Calculated properties

TM predicts that AgAuAl2S4 (space group I-4) (remark: doubtful: the cell and its end members may not have kept one structure) has a mixing enthalpy with respect to I-42d AgAlS2 and I-42d AuAlS2 of -0.544 meV/atom.